DFT results

## SrIrGe3 (I4mm)
r2SCAN meta-GGA results
D_calc: 8.16 g/cm3
formation energy with respect to competing phases: -44 meV/atom
cohesive energy of the solid: 4.69 eV atom⁻¹
electronic density of states at the Fermi level N(EF): 0.32 per eV per atom

## MgWB4 (Immm)
r2SCAN meta-GGA results
D_calc: 7.93 g/cm3
formation energy with respect to competing phases: 14 meV/atom
cohesive energy of the solid: 6.03 eV atom⁻¹
electronic density of states at the Fermi level N(EF): 0.19 per eV per atom

## K4Ge(P2S6)2 (C2/c)
r2SCAN+rVV10 results
D_calc: 2.30 g/cm3
formation energy with respect to competing phases: -17 meV/atom
cohesive energy of the solid: 3.60 eV atom⁻¹
lab value: K4Ge(P2S6)2 (monoclinic): density = 2.251 g/cm³ (single crystal, calculated from X-ray cell)

## YbThC2H2 (Cm)
r2SCAN meta-GGA results
D_calc: 8.55 g/cm3
cohesive energy of the solid: 5.14 eV atom⁻¹
electronic density of states at the Fermi level N(EF): 0.389 per eV per atom

## NaAcBi2Te (P4/nmm)
rev-vdW-DF2 results
D_calc: 8.21 g/cm3
formation energy with respect to competing phases: 13 meV/atom
electronic density of states at the Fermi level N(EF): 0.39 per eV per atom

## α-Hg2MoO4 (C2/c)
r2SCAN+rVV10 results
D_calc: 8.27 g/cm3
formation energy with respect to competing phases: 13 meV/atom
cohesive energy of the solid: 4.09 eV atom⁻¹

## ThOs2P2 (I4/mmm)
r2SCAN meta-GGA results
D_calc: 12.89 g/cm3
formation energy with respect to competing phases: 93 meV/atom
cohesive energy of the solid: 6.60 eV atom⁻¹
electronic density of states at the Fermi level N(EF): 0.37 per eV per atom

## SiH2 (C2/m)
r2SCAN+rVV10 results
D_calc: 1.28 g/cm3
formation energy with respect to competing phases: 34 meV/atom
cohesive energy of the solid: 3.13 eV atom⁻¹

## ScZrGe (I4/mmm)
r2SCAN meta-GGA results
D_calc: 5.62 g/cm3
cohesive energy of the solid: 5.26 eV atom⁻¹
electronic density of states at the Fermi level N(EF): 0.865 per eV per atom

## Th3CoAl3Si2 (P-62m)
r2SCAN meta-GGA results
D_calc: 7.95 g/cm3
formation energy with respect to competing phases: 52 meV/atom
cohesive energy of the solid: 5.31 eV atom⁻¹
electronic density of states at the Fermi level N(EF): 0.40 per eV per atom

## Na2Ta4O11 (R-3c)
r2SCAN meta-GGA results
D_calc: 7.69 g/cm3
formation energy with respect to competing phases: -7 meV/atom
cohesive energy of the solid: 6.83 eV atom⁻¹
lab value: density = 7.706 g/cm³ (natrotantite, calculated from X-ray cell)

## CeRu2Ga2B (P4/mmm)
r2SCAN meta-GGA results
D_calc: 8.42 g/cm3
formation energy with respect to competing phases: -60 meV/atom
cohesive energy of the solid: 5.40 eV atom⁻¹
electronic density of states at the Fermi level N(EF): 0.38 per eV per atom